Computed values

- ordered In0.25Ga0.75Se (Cm, #8), free-standing 2D crystal, 1L: rVV10 hole eff. mass (directional harmonic avg.) 3.300 m0
- ordered CdS0.5Se0.125Te0.375 (Cm, #8), Ag_Cd center (site 4 of 8), dopant: Ag, 12.5%: DFT (LDA) calculated occupied-unoccupied gap 0.000 eV
- Pt8Ag (I4/mmm, #139): DFT-PBEsol N(E) within ~0.4 eV of EF 1.037 states/eV per atom
- MgHfBi (P4/nmm), (100) surface, 6.5 Å film: DFT-PBEsol E_surf 1.2 J/m^2
- InSn3 (I4/mmm, #139), (100) surface plane, film thickness 9.3 Å: DFT-HSE06 (remark: doubtful: it includes the strain energy of another functional's geometry) E_surf 0.3 J/m^2
- MgPtSn (P-62m, #189), Al_Pt center (next to 3 Mg and 6 Sn), 1-in-9 replacement: PET-OMat-S (machine-learned potential) substitution energy 2.1 eV
- Fe3Ga2 (R-3m), (11-20) surface, 4.0 Å film: DFT-r2SCAN N(E) within ~0.2 eV of EF 0.623 states/eV per atom, spin polarization ratio near the Fermi energy -24.91 %, maximum site-projected spin moment 2.892 μ_B
- AgCuSb (I4/mmm, #139), (100) surface plane, film thickness 6.3 Å: DFT-PBEsol calculated band gap 0.0 eV
- HfCo4Ag (F-43m), neutral Ag-on-Hf antisite, 24-atom cell: PBEsol+DMFT largest long-lived d-shell local moment in the paramagnetic state 0.789 μ_B, max. instantaneous d moment 1.588 μ_B
- ScHfAg (Pnma), (001) surface, 12.0 Å film: DFT (LDA) WF 3.2 eV
- Cs2Ge3Te5 (C2/m), (010) surface, 4.3 Å film: HISS VBM depth below vacuum 4.7 eV
- RbScTe2 (P63/mmc, #194), (11-20) surface plane, film thickness 4.3 Å: DFT-HSE06 VBM depth below vacuum 5.3 eV
- ScRuGa3 (Pm-3m, #221): r2SCAN+D3(BJ)-ATM N(E) within ~0.4 eV of EF 0.332 states/eV per atom
- Sc6TeO12 (R-3, #148), (10-11) surface plane, film thickness 11.8 Å: DFT-HSE06 calculated band gap 4.7 eV
- LaPdSn2 (Cmcm, #63): DFT-PBEsol E_form -0.8 eV/atom
- Mn3FeB4 (Pm, #6), Pt_Fe center, 1-in-4 replacement: DFT (LDA) (remark: doubtful: it includes the strain energy of another functional's geometry) substitution energy 1.7 eV
- NaMgCuF6 (P312, #149), (11-20) surface plane, film thickness 10.3 Å: mBEEF (remark: doubtful: the run may have ended in a false, metastable or unconverged electronic or spin state) electron affinity 7.8 eV
- Pd3NiGa4 (R3, #146), Zn_Ga center (next to 6 Ga, 1 Ni and 6 Pd), dopant: Zn, 25%: DFT-PBEsol N(E) within ~0.4 eV of EF 0.425 states/eV per atom
- MgLa3Pt2AuIn2 (Amm2): PET-OMAD-S (machine-learned potential) E_form -0.9 eV/atom
- Sr2Ir2Si (C2/c, #15), (010) surface plane, film thickness 9.2 Å: vdW-DF-cx WF 1.8 eV
- Fe3Al4 (I4/mmm, #139), Zn_Fe center (9-fold site), 1-in-15 replacement: DFT-r2SCAN N(E) within ~0.4 eV of EF 0.380 states/eV per atom, spin polarization ratio near the Fermi energy -5.33 %, total spin magnetic moment of the cell 18.84 μ_B, maximum site-projected spin moment 2.450 μ_B
- YTaN2 (R-3m): DFT-PBEsol Debye temperature ΘD from the average sound velocity 552.4 K
- SrSn2Te3 (P-3m1), (11-20) surface, 4.5 Å film: DFT-r2SCAN E_surf 0.2 J/m^2
- CsLiCd3O4 (Cm, #8): MACE-MPA-0 (machine-learned potential) lowest Γ-point phonon frequency excluding acoustic modes (imaginary reported as negative) 47.45 cm⁻¹
- TaCu2Al (P4mm), (110) surface, 8.0 Å film: DFT-r2SCAN WF 4.5 eV
- PtAu4Ag (Cmc21, #36): rev-vdW-DF2 N(E) within ~0.4 eV of EF 0.363 states/eV per atom
- CdZn3S3Te (R3m), neutral Te-on-Zn antisite, 32-atom cell, from the pure elements: DFT (LDA) (remark: doubtful: it includes the strain energy of another functional's geometry) defect formation energy 2.9 eV
- Y6SbTe3S2 (C2/m, #12), (010) surface plane, film thickness 6.2 Å: DFT-HSE06 N(E) within ~0.2 eV of EF 0.492 states/eV per atom
- MgLaCuZn (F-43m, #216), (110) surface plane, film thickness 4.9 Å: vdW-DF N(E) within ~0.2 eV of EF 0.802 states/eV per atom
- TiNbGa6 (P4/mmm, #123), neutral V_Nb center, 32-atom simulation cell: DFT-r2SCAN average outward movement of the atoms coordinating the defect site -0.034 Å, maximum host-atom displacement 0.156 Å
- Sc5Si2As (Fmmm, #69): TM N(E) within ~0.4 eV of EF 1.158 states/eV per atom
- Ba2Ta2O7 (Cmcm, #63), K_Ba center (12-fold site), 1-in-8 replacement: DFT-HSE06 (remark: doubtful: the run may have ended in a false, metastable or unconverged electronic or spin state) calculated maximum bandgap in the neighbourhood of the Fermi energy 4.283 eV, total spin magnetic moment of the cell 0.500 μ_B, maximum site-projected spin moment 0.069 μ_B